DFT results

At the RPBE on rescaled r2SCAN geometries level, the F–vacancy complex in Ru (space group #194) (vacancies in equilibrium, under 1 bar each of HF and H2, if no compound forms) (remark: not checked against measurements) shows a log10 of the equilibrium concentration of dissolved F in atoms per host atom at 100 °C of -67.7, a log10 of the equilibrium concentration of dissolved F in atoms per host atom at 400 °C of -39.3 and a log10 of the equilibrium concentration of dissolved F in atoms per host atom at 800 °C of -26.1. At the LAK + Boltzmann transport with a constant mean free path level, RhSn₂ intermetallic (space group #64) (r2SCAN structure, axes b < c < a) (remark: not checked against measurements) shows a transverse Lorentz-force magnetoresistance Δρ/ρ (mean over three axes, B × MFP = 100 T nm) of 4.6 %, a transverse Lorentz-force magnetoresistance Δρ/ρ (mean over three axes, B × MFP = 1000 T nm) of 110 %, a longitudinal orbital magnetoresistance Δρ/ρ at Bℓ = 100 T nm, averaged over three axes of 2.4 % and a longitudinal orbital magnetoresistance Δρ/ρ at Bℓ = 1000 T nm, averaged over three axes of 32 %. According to LAK on r2SCAN geometries, an O atom (neighbours In at 2.11 Å (which has 5 O), In at 2.12 Å (5 O), In at 2.13 Å (5 O); 2.77 Å from the defect) at an O vacancy holding one H (charge +1; as H on metal; the missing O was bonded to 1 In, 1 Ga and 1 Zn; nearest metals Ga at 2.0 Å, Zn at 2.0 Å, In at 2.5 Å, Zn at 3.2 Å and In at 3.4 Å) in a-InGaZnO₄ (remark: such values missed their lab check; a learned potential made the glass) has a ¹⁷O C_Q of 5.41 MHz and a η (EFG) of 0.44. According to r2SCAN meta-GGA, the Σ37 (743)[-111] symmetric tilt grain boundary in diamond-cubic Si (remark: may depend on the cell's size) has a nearest-neighbor Si-Si distance of 2.27 Å. At the HSE06 ΔSCF on r2SCAN geometries level, the Si_Hf–N_O complex in monoclinic HfO₂ (charge +3, on the O site with 3 Hf at 2.04 to 2.14 Å, atom: Hf with 6 O at 2.02 to 2.20 Å and 1 N at 2.55 Å, 2.2 Å from the defect) (remark: such values missed their lab check, which had only other elements; the frozen core may make Hf's shifts 10 to 20% too large) shows a Hf 4f BE shift vs. pristine crystal of 0.81 eV. According to transition-state theory on r2SCAN+rVV10, the reaction Hf(NMe2)4 → Hf(NMe2)3* + NMe2* (Hf(NMe2)4 = tetrakis(dimethylamido)hafnium) at a full inhibitor layer of butylphosphonic acid (bound by BuPO3H2 → PC4H10O3* + ½ H2; 5.9 per nm²), less one molecule per cell, on clean Mo(110) surface (1.54 nm² cell, gas at 10 Pa) (remark: not checked against measurements; a structure isn't fully relaxed; a surface atom is drawn up, over an unknown barrier; from a constrained structure, not a true saddle; the inhibitors move aside, over an unknown barrier; the reference layer relaxed to a lower form; with estimated vibrations) has a log10 of the forward prefactor in s⁻¹ at 250 °C, with the adsorbed state as the initial state of 9.0 and a base-10 logarithm of the unimolecular rate constant from the adsorbed state in s⁻¹ at 250 °C of -79.3. At the r2SCAN meta-GGA level, Ti on Ga's site in zinc-blende GaAs (space group F-43m) (in its lowest form at each charge) shows a minimum principal component of the elastic dipole tensor for q = 0 (positive = expansive) of 2.1 eV, a median of the three elastic dipole tensor eigenvalues for the defect with charge 0 (positive when the crystal tends to expand) of 2.1 eV and an elastic dipole tensor, max. principal value (q = 0, > 0 for expansion) of 3.8 eV. According to transition-state theory on rev-vdW-DF2//r2SCAN+rVV10, tricarbonyl(trimethylenemethane)ruthenium adsorbed on F-covered TiN(111) with all sites of the next N plane occupied by F (0.93 nm² cell, gas at 10 Pa) (remark: not checked against measurements) has a common logarithm of the fraction of sites occupied by the intact molecule at equilibrium at 250 °C, disregarding reactions of -10.9. At the r2SCAN + a Boltzmann size-effect model level, LiPdIn2 (space group Fm-3m) ((110) top surface, current along [1-10], single crystal with fully diffuse surfaces) (remark: not checked against measurements; its bulk resistivity comes from a calculation that missed its lab check) shows a 295 K resistivity of a square nanowire, 5 nm × 5 nm cross-section of 36.1 μΩ·cm, a 295 K resistivity of a square nanowire, 10 nm × 10 nm cross-section of 22.6 μΩ·cm and a 295 K resistivity of a square nanowire, 20 nm × 20 nm cross-section of 15.7 μΩ·cm. At the transition-state theory on HSE06-D3(BJ)//r2SCAN+rVV10 level, isopropanol adsorbed on amorphous SiO₂ with 4.1 OH/nm² (1.45 nm² cell, gas at 10 Pa) (remark: not checked against measurements; one patch of a glass that a learned potential made; the slab has a lower form) shows a common logarithm of the fraction of sites occupied by the intact molecule at equilibrium at 250 °C, disregarding reactions of -3.1. At the PW6B95-D3(BJ)//ωB97X-D3(BJ) level, the gas-phase formation of AlH(CH₃)₂ and AlH₂(CH₃) from Al(CH₃)₃ and AlH₃ via ligand exchange (remark: not checked against measurements) shows a heat of reaction ΔH at 298 K of -1.1 kJ mol⁻¹. At the r2SCAN meta-GGA level, (B, Y)-codoped w-AlN with B on 4.17% and Y on 4.17% of cation sites (stress-free, one quasi-random Al44B2Y2N48 cell) shows a √(C33^D/ρ) of 10.72 km/s.